* zinc metasilicate [No. 67]: HSE theoretical lowest direct bandgap 5.82 eV, mass density 3.35 g/cm3, formation energy with respect to competing phases 32 meV/atom [expt.: ZnSiO3 (amorphous): density 3.86 g/cm³ (glass)]
* CsF₆LaPb [No. 44]: a fit to the RPA's screening (on r2SCAN's bands) inverse screening length 1.33 Å⁻¹
* In₂MgN₂ [No. 166]: r²SCAN mean atomic volume 14.5 Å³ per atom
* Ca₂InPd₂(111) [No. 15]: r²SCAN electron work function 2.74 eV
* Al₃Ge₂O₁₄SbSr₃ [No. 150]: HSE HSE06 bulk modulus 107 GPa, modulus of rigidity from HSE06 51 GPa, HSE06 Young's modulus 132.4 GPa
* ilmenite-type sodium niobium oxide: DD-r2SCANH with spin-orbit coupling theoretical bandgap energy 6.90 eV [expt.: NaNbO3 (Pbcm): band gap 3.48 eV]
* Al₂OY₄ [No. 139]: phonons alone in PBEsol, at 300 K electron mean free path λ (300 K) 4.2 nm
* Ca₅FP₃ [No. 193]: r2SCAN+rVV10 mass density 2.75 g/cm3, formation energy with respect to competing phases -24 meV/atom, E_coh 4.37 eV atom⁻¹
* strontium azide [No. 70], wavelength: 589: HSE HSE06 refractive index at 589 nm 1.88, optical birefringence at a wavelength of 589 nm based on the HSE06 electronic structure 0.639
* lithium carbodiimide(100) [No. 139]: r²SCAN surface energy 0.42 J m-2
* GeSi₇ [No. 215]: r2SCAN+rVV10 a-axis lattice thermal conductivity at 300 K (r2SCAN, phonon BTE) 67.48 W m⁻¹ K⁻¹, κph(300 K) parallel to b from the Peierls–Boltzmann equation at the r²SCAN level 67.48 W m⁻¹ K⁻¹, lattice thermal conductivity along [001] at 300 K obtained by solving the BTE with r2SCAN force constants 67.48 W m⁻¹ K⁻¹, cutoff MFP giving half of the total lattice thermal conductivity at 300 K by the BTE with the r2SCAN meta-GGA 328.9 nm, average lattice thermal conductivity κL at 300 K without isotope scattering (Boltzmann transport equation, r2SCAN) 75.16 W m⁻¹ K⁻¹, proportion of heat-carrying phonon scattering due to four-phonon interactions in an r2SCAN BTE calculation at 300 K 5.3 %
* Ruddlesden-Popper Ba₂O₄Zr: r2SCAN with the gap of HSE06, with independent particles imaginary part of the film's refractive index at 193 nm 0.65, thin-film refractive index (n) at λ = 193 nm 2.77
* SSe₂Zr₂ [No. 70]: Meep, on r2SCAN+rVV10 extinction ratio of the wire grid at 365 nm 13.2 dB, transmission of the wire grid at 365 nm 73 %
* AsInS₄ [No. 82]: HSEsol electronic dielectric constant 5.11, frequency of the lowest-lying optic mode at the zone centre 75 cm-1, top of the phonon spectrum at Γ with the LO–TO correction applied 451 cm-1
* LaO₆SbTi [No. 149]: HSE theoretical lowest direct bandgap 4.83 eV
* RuSn4 [Ccce], (010) surface: GGA-PBEsol surface energy 0.69 J m-2
* OTeZr [No. 129]: r2SCAN+rVV10 a-axis lattice thermal conductivity at 300 K (r2SCAN, phonon BTE) 13.55 W m⁻¹ K⁻¹, κph(300 K) parallel to b from the Peierls–Boltzmann equation at the r²SCAN level 13.55 W m⁻¹ K⁻¹, lattice thermal conductivity along [001] at 300 K obtained by solving the BTE with r2SCAN force constants 2.09 W m⁻¹ K⁻¹, cutoff MFP giving half of the total lattice thermal conductivity at 300 K by the BTE with the r2SCAN meta-GGA 56.1 nm, average lattice thermal conductivity κL at 300 K without isotope scattering (Boltzmann transport equation, r2SCAN) 9.93 W m⁻¹ K⁻¹, proportion of heat-carrying phonon scattering due to four-phonon interactions in an r2SCAN BTE calculation at 300 K 4.0 %
* KScTe₄ [No. 125]: r²SCAN mean atomic volume 32.5 Å³ per atom
* ZrNiAl-type LaPdSn: r2SCAN, from the optical spectrum conduction-electron plasma energy 2.10 eV
* ilmenite CdSnO3 [R-3]: HSE theoretical lowest direct bandgap 2.71 eV, theoretical electronic band gap Eg with SOC included 2.63 eV [expt.: band gap 3.07 eV (ilmenite)]
* InKTe₂(211) [No. 140]: r²SCAN surface energy 0.26 J m-2
* O₇Si₂SrZr [No. 14]: r2SCAN+rVV10 bulk modulus 111 GPa
* InSb₂Te₄ [No. 166]: r2SCAN+rVV10 ⟨ε2^inter⟩ (λ = 800–2500 nm) 31.6, average C_abs/V of a small sphere in water (λ = 700–1350 nm) 2.58 μm² per μm³, average C_abs/V of a small sphere in water (λ = 400–700 nm) 8.1 μm² per μm³
* InS₃Sc [No. 160], carriers: holes, per-atom: 0.1: r²SCAN superconducting critical temperature Tc at a hole concentration of 0.1 per atom in r2SCAN 0.0 K, superconducting Tc from an anisotropic r2SCAN calculation at a hole concentration of 0.1 per atom 0.0 K, λ (r2SCAN, 0.1 holes/atom) 0.29, r2SCAN logarithmically averaged phonon energy ħω_log at a doping of 0.1 holes per atom 12.2 meV